Calculated properties

Task: estimate the r²SCAN+rVV10 result for 4H-SiC(11-20) + 14.9 HF/nm² (adsorbed on the bare surface) (1.07 nm² cell) (remark: a rebuilt layer, which a real surface needn't reach).
Answer: pre-modification mean Bader charge, lifted surface C bonded to 2 added H -2.78 e and post-modification mean Bader charge, lifted surface C bonded to 2 added H -1.56 e

Task: estimate the HISS result for Si on C's site near the interface of SiO2 on 4H-SiC(11-20) (2.0 Å into the 4H-SiC from interface 1, at a site bonded to 4 Si) (remark: one site in one model; one charge is only metastable; includes a wider rearrangement of the stack; the same calculation in HSE06 missed its lab check).
Answer: position of the -1/-2 charge transition level relative to the valence-band maximum of 4H-SiC 3.91 eV

Q: What does transition-state theory on r²SCAN+rVV10 give for the reaction NH2N(CH3)2(g) → NH2* + N(CH3)2* (dissociative adsorption; NH2 goes to the Sb atom and N(CH3)2 to the Ga atom) at two bonded surface atoms (bare Ga and bare Sb) on clean GaSb(110) (1.58 nm² cell) (remark: this method missed its lab check on barriers; its electronic state is in doubt)?
A: The log10 of the reaction rate per free site in s⁻¹ from the gas at 1 Torr and 400 °C is 0.1, the log10 of the reaction rate per free site in s⁻¹ from the gas at 1 Torr and 550 °C is 0.3, the log10 of the reaction rate per free site in s⁻¹ from the gas at 1 Torr and 700 °C is 0.5, the log10 of the rate coefficient in s⁻¹ for crossing the barrier out of the adsorbed state at 400 °C is 3.1, the log10 of the rate coefficient in s⁻¹ for crossing the barrier out of the adsorbed state at 550 °C is 5.0 and the log10 of the rate coefficient in s⁻¹ for crossing the barrier out of the adsorbed state at 700 °C is 6.3.

Task: estimate the GGA-PBEsol result for the band of the bend of OH bonded to La and Si (mixed with the bend of OH bonded to Si; Si-O stretch of OH bonded to Si; one mode per cell) at the reacting site before the step La-O-H* + HfCl4 → La-O-HfCl3* + HCl (earlier: LaCp3 binds at O-H and loses Cp as CpH, then H2O replaces the grafted group's Cp with OH, releasing CpH (twice)) on α-cristobalite SiO2(101) with 4.9 single silanols per nm² (1.6 nm² cell) (remark: not checked against measurements; other bonds also changed, which the equation doesn't show).
Answer: IR intensity per cell with the field normal to the surface 19 km/mol

Q: What does DD-PBE0 + transition-state theory with r²SCAN prefactors give for Cl interstitial in amorphous In2O3 (mean over sites) (remark: a learned potential made the glass; not checked against measurements; a lower hop is often missed; one hop doesn't show how mobile it is)?
A: The log10(rate/s⁻¹) of the lowest-barrier Cl hop to a new site, q = -1, T = 100 °C is -10.7, the log10(rate/s⁻¹) of the lowest-barrier Cl hop to a new site, q = -1, T = 250 °C is -3.9 and the log10(rate/s⁻¹) of the lowest-barrier Cl hop to a new site, q = -1, T = 400 °C is -0.1.

Task: estimate the r²SCAN+rVV10 result for initially bare α-Al2O3(1-102), after replacing 6.6 O per nm² by S (1.22 nm² cell) (remark: a rebuilt layer, which a real surface needn't reach; from a provisional projection).
Answer: arithmetic mean of the S-Al ICOHP over added S atoms bonded to 3 Al -4.82 eV and mean BO(S–Al) by ICOBI, added S bonded to 3 Al 0.66

Q: What does PBEsol on HSE06 geometries give for F substituting for O complexed with B substituting for Mg (F_O–B_Mg) in MgO (space group Fm-3m) (charge -1, spin 1/2, about Cs symmetry, nucleus: B with 1 O at 1.41 Å and 3 Mg at 2.25 to 2.50 Å, part of the defect and with the most spin)?
A: The a_iso(¹¹B) is 193 MHz, the dipolar hyperfine coupling T of ¹¹B (A∥ = a_iso + 2T) is 38.8 MHz, the boron-11 quadrupole coupling constant (QCC) is 3.75 MHz and the ∫(ρ↑ − ρ↓) dV over the atom's Voronoi cell is 0.596 electrons.

Q: What does r²SCAN+rVV10 give for CF2 adsorbed on amorphous Ta2O5 with 4.7 OH per nm² (coverage 0.79 per nm², intact) (remark: one small patch, and a learned potential made the glass; the surface is metastable, as it has a lower form; at best metastable, as a reacted form is lower in r2SCAN+rVV10; a bond of the surface opens)?
A: The E_def,surf is 2.82 eV, the adsorbate distortion energy is 0.22 eV, the adsorbate-surface interaction energy E_int at the adsorbed geometry is -4.46 eV, the ΔE_c,nl on adsorption (nonlocal dispersion term) is -0.20 eV, the change in zero-point energy upon adsorption is 0.12 eV and the highest-frequency harmonic mode of the adsorbate is 1140 1/cm.

Q: What does HSE give for a vacant P site complexed with N substituting for P (Vac_P–N_P) in zinc-blende GaP (space group F-43m) (charge 0, spin 1/2, about C1 symmetry, nucleus: Ga with 1 N at 2.06 Å and 2 P at 2.44 to 2.45 Å, with the most spin) (remark: this charge is never the stable one; the isotropic part lacks core polarization)?
A: The smallest-magnitude principal value of the ⁶⁹Ga hyperfine tensor is 2260 MHz, the intermediate-magnitude principal value of the ⁶⁹Ga hyperfine tensor is 2267 MHz and the ⁶⁹Ga principal hyperfine coupling constant (largest in magnitude) is 2468 MHz.

Q: What does HISS + one-dimensional multiphonon theory with HSE06 coupling give for a vacant Ga site complexed with Be substituting for Ga (Vac_Ga–Be_Ga) in zinc-blende GaAs (space group F-43m) (net spin 2 μB at charge -2 and 1 μB at charge -3) (remark: the pair isn't bound at some charges; from an extrapolated curve; other routes probably dominate; such values missed their lab check badly, and real capture can be far faster)?
A: The direct non-radiative multiphonon capture cross-section for electrons at 300 K, defect initially in charge state -2 is 7.8e-20 cm².

Task: estimate the RPBE on r²SCAN geometries result for La substituting for Al (La_Al) in RhAl (space group Pm-3m) (rich limits set by the pure elements or spontaneous vacancies, ignoring other compounds) (remark: not checked against measurements).
Answer: dissolution energy of La from bulk La (Rh-rich) 1.38 eV and dissolution energy of La from bulk La (Al-rich) 2.96 eV

Task: estimate the r²SCAN-D4/SMD//B3LYP-D4 result for Zn-S bond oxidation in an aqueous medium with Br2 as the oxidizing agent (ZnS represented by a Zn(OH)(H2O)2-SH cluster) (3 further explicit waters, etchant at 1 mol/L, multistep oxidation) (remark: this method missed its lab check; includes the metal's uptake of water; the metal may hold too few waters).
Answer: free energy of the pre-reaction complex with respect to the isolated reactants at 25 °C -2.9 kJ mol⁻¹, free energy of the S–Br bond-forming transition state TS1 relative to the isolated reactants at 25 °C 4.3 kJ mol⁻¹, free energy of the first intermediate with respect to the isolated reactants, bond intact and no new non-aqua group on the metal, 25 °C -66.9 kJ mol⁻¹, G(INT2) − G(separated reactants), bond intact, oxidant split, no new ligand other than H2O on the metal, 25 °C -140.6 kJ mol⁻¹, Gibbs energy of the third intermediate relative to the separated reactants (with the bond whole and a new group other than water on the metal after the oxidant has split, 25 °C) -162.2 kJ/mol and fourth transition-state free energy with respect to infinitely separated reactants (zinc–sulfur bond cleavage, 25 °C) -111.2 kJ mol⁻¹

Task: estimate the PBE0-D3(BJ)/SMD//B3LYP-D4 result for the cleavage of the Si–N bond by aqueous HF2⁻ in the SiF3-N(CH3)2 cluster model of SiCN (3 further explicit waters, etchant at 1 mol/L, associative path) (remark: this method missed its lab check).
Answer: ΔG(separated reactants → adduct IM3) at 25 °C -96.6 kJ mol⁻¹, fourth transition-state free energy with respect to infinitely separated reactants (silicon–nitrogen bond cleavage, 25 °C) -40.4 kJ mol⁻¹ and Gibbs energy ΔG of the post-reactive complex relative to the reactants at infinite separation (25 °C) -111.8 kJ mol⁻¹

Task: estimate the transition-state theory with Eckart tunneling on ωB97M-V//ωB97X-D3(BJ) result for Nb(CH3)3Cl2 + N2H4 → Nb(NH2NH)(CH3)2Cl2 + CH4 (gas-phase protonolysis) (remark: this method missed its lab check on rates).
Answer: log10 of the high-pressure-limit rate constant (cm³ molecule⁻¹ s⁻¹) at 100 °C -18.1, log10 of the high-pressure-limit rate constant (cm³ molecule⁻¹ s⁻¹) at 200 °C -17.7, log10 of the high-pressure-limit rate constant (cm³ molecule⁻¹ s⁻¹) at 300 °C -17.3 and log10 of the high-pressure-limit rate constant (cm³ molecule⁻¹ s⁻¹) at 400 °C -16.9

Q: What does rev-vdW-DF2 on r²SCAN+rVV10 geometries give for the reaction B-O + HCl → B-Cl + H-O of one molecule with one B-O bond in borosilicate glass (BSG) with 4 B atoms per 15 Si atoms (Si30B8O72 cell) (at one 1.36 Å bond picked as typical, with the attacked B bonded to 3 O, and the leaving O to 1 B and 1 Si at an angle of 143° to the bond) (remark: barely checked against measurements; the glass is a bond-switching model; probably about 0.2 eV too low, to judge by coupled cluster on molecules; the highest of 2 saddles)?
A: The barrier height ΔE‡ relative to the infinitely separated molecule and glass is 0.93 eV and the activation energy E_a from the lowest-energy pre-reaction state at the bond is 0.98 eV.

Task: estimate the r²SCAN with half a core hole result for an O atom (of a hydroxyl; neighbours Zn at 2.08 Å (which has 5 O), In at 2.23 Å (6 O), In at 2.28 Å (7 O); H at 0.973 Å; 0.97 Å from the defect) at interstitial H (charge +1; as a hydroxyl; nearest metals Zn at 2.5 Å, In at 2.7 Å, Zn at 2.7 Å, In at 2.8 Å and Ga at 3.1 Å) in amorphous In-Ga-Zn oxide (In:Ga:Zn = 2:3:1) (1 eV broadening, energy scale calibrated to ZnO's measured peak) (remark: such values missed their lab check; a learned potential made the glass; includes a lasting rearrangement of the glass).
Answer: O K-edge onset energy (σ = 0.25 Mb) 533.13 eV, O K-edge XAS centroid (528–548 eV) 539.87 eV, O K-edge NEXAFS peak position (1st of 2) 534.1 eV and absorption peak position E_peak at the O K edge (peak 2 of 2) 539.2 eV